{"compound": "MgHf2Ni9", "space_group": "No. 123", "system": "biaxial ε_∥ = +1.6%, (001) plane", "method": "DFT (r2SCAN)", "remark": "doubtful", "strain energy per atom [meV atom⁻¹]": 4.701}
{"compound": "NaGaCr2O8", "space_group": "C2/m", "system": "+3.6% biaxial strain in the (100) plane, other dimensions held", "method": "PET-MAD-S 1.6+D3(BJ) (machine-learned potential)", "strain energy per atom [meV atom⁻¹]": 13.69, "average in-plane normal stress (+ tensile, − compressive) [GPa]": 4.284}
{"compound": "SrPd4O8", "space_group": "No. 166", "system": "biaxial ε_∥ = +3%, (0001) plane", "method": "DFT (r2SCAN)", "remark": "doubtful", "strain energy per atom [meV atom⁻¹]": 18.00}
{"compound": "Zn2GaAl", "space_group": "No. 12", "system": "biaxial ε_∥ = -2.4%, (001) plane", "method": "DFT (PBEsol)", "remark": "doubtful", "strain energy per atom [meV atom⁻¹]": 10.23}
{"compound": "In2Ga3N5", "space_group": "No. 160", "system": "uniaxial strain ε = +1% along [11-20]", "method": "GFN1-xTB (tight binding)", "strain energy per atom [meV atom⁻¹]": 0.484, "uniaxial stress (+ tensile, − compressive) [GPa]": 1.090}
{"compound": "MnPd5", "space_group": "No. 38", "system": "uniaxial strain ε = -1.5% along [100]", "method": "MACE-MPA-0 (machine-learned potential)", "strain energy per atom [meV atom⁻¹]": 2.180, "uniaxial stress (+ tensile, − compressive) [GPa]": -2.998}
{"compound": "BaMg2Au2", "space_group": "I4/mmm", "system": "-0.75% uniaxial strain along [001]", "method": "PET-OMAD-S (machine-learned potential)", "strain energy per atom [meV atom⁻¹]": 0.227, "uniaxial stress (+ tensile, − compressive) [GPa]": -0.375}
{"compound": "Y2CuAgSe4", "space_group": "No. 6", "system": "biaxial ε_∥ = -1.2%, (001) plane", "method": "MACE-MPA-0 (machine-learned potential)", "strain energy per atom [meV atom⁻¹]": 2.150, "average in-plane normal stress (+ tensile, − compressive) [GPa]": -1.161}
{"compound": "Sr2Ag2PSb", "space_group": "No. 187", "system": "ε_biax = +4.5% in the (10-10) plane, all other strains zero", "method": "DFT (r2SCAN)", "strain energy per atom [meV atom⁻¹]": 33.82, "average in-plane normal stress (+ tensile, − compressive) [GPa]": 4.212}
{"compound": "Nb4ZnC2As", "space_group": "No. 187", "system": "biaxial ε_∥ = -0.75%, (0001) plane", "method": "MACE-MPA-0 (machine-learned potential)", "strain energy per atom [meV atom⁻¹]": 1.305, "average in-plane normal stress (+ tensile, − compressive) [GPa]": -1.914}
{"compound": "HfZr2S3Se3", "space_group": "No. 146", "system": "uniaxial strain ε = -1.5% along [11-20]", "method": "PET-MAD-S 1.6+D3(BJ) (machine-learned potential)", "strain energy per atom [meV atom⁻¹]": 1.986, "uniaxial stress (+ tensile, − compressive) [GPa]": -1.815}
{"compound": "TiSnPtS6", "space_group": "No. 156", "system": "biaxial ε_∥ = -0.8%, (0001) plane", "method": "r2SCAN+rVV10", "strain energy per atom [meV atom⁻¹]": 1.688, "average in-plane normal stress (+ tensile, − compressive) [GPa]": -1.559}
{"compound": "CaGeO3 wollastonite", "system": "biaxial ε_∥ = +1.6%, (001) plane", "method": "DFT (PBEsol)", "strain energy per atom [meV atom⁻¹]": 3.339, "average in-plane normal stress (+ tensile, − compressive) [GPa]": 2.518}
{"compound": "SnPtO4", "space_group": "Cmmm", "system": "+1.5% biaxial strain in the (100) plane", "method": "DFT (PBEsol)", "strain energy per atom [meV atom⁻¹]": 8.498, "average in-plane normal stress (+ tensile, − compressive) [GPa]": 7.651}
{"compound": "Sc5SiSeS3", "space_group": "No. 8", "system": "biaxial ε_∥ = -2.4%, (010) plane", "method": "PET-OMat-S (machine-learned potential)", "strain energy per atom [meV atom⁻¹]": 16.53, "average in-plane normal stress (+ tensile, − compressive) [GPa]": -6.229}
{"compound": "GaAl3P2Sb2", "space_group": "No. 8", "system": "biaxial ε_∥ = +1%, (001) plane", "method": "DFT (PBEsol)", "strain energy per atom [meV atom⁻¹]": 1.794, "average in-plane normal stress (+ tensile, − compressive) [GPa]": 1.166}